HfPdNiAl (P-6m2); LDA; density of states within about 0.2 eV of the Fermi level 0.597 states/eV per atom; energy relative to the P-3m1 structure 14.25 meV/atom
MgHg2S3 (P-3m1), on the lattice of MgHg2Se3; LAK (remark: doubtful: the average over energy may be far from the value at the Fermi level itself, and can even change the other way); density of states within about 0.2 eV of the Fermi level 0.277 states/eV per atom
Pd5SnPb (P4/mmm); PBEsol; density of states within about 0.2 eV of the Fermi level 0.234 states/eV per atom
CoNiAg2Al6 (Amm2); r2SCAN; density of states within about 0.2 eV of the Fermi level 0.234 states/eV per atom
TiMoCo6 (P-6m2); rVV10; density of states within about 0.2 eV of the Fermi level 0.873 states/eV per atom
Nb2Mo3N5 (P-6m2); LDA; density of states within about 0.2 eV of the Fermi level 0.430 states/eV per atom
Sn4Se5 (I4/m), +4.5% shear strain between [100] and [001]; PBEsol; density of states within about 0.2 eV of the Fermi level 0.496 states/eV per atom; energy relative to the unstrained cell 1.715 meV/atom; shear stress 0.466 GPa
Sc2Y2GaAs5 (R-3m); HLE17; density of states within about 0.2 eV of the Fermi level 0.222 states/eV per atom
Sb2Al2NAs3 (P-4m2); LDA; density of states within about 0.2 eV of the Fermi level 0.420 states/eV per atom
Ni3Li3Ga2 (Pmmm); vdW-DF3-opt1; density of states within about 0.2 eV of the Fermi level 0.393 states/eV per atom
GeSi6C (R3m); r2SCAN; density of states within about 0.2 eV of the Fermi level 0.037 states/eV per atom
Ti2ZnN (P63/mmc); PBEsol; density of states within about 0.2 eV of the Fermi level 0.532 states/eV per atom; shear modulus (Hill average) 98.70 GPa; Young's modulus (Hill average) 243.2 GPa; elastic constant C11 301.7 GPa; elastic constant C12 73.44 GPa; elastic constant C13 87.27 GPa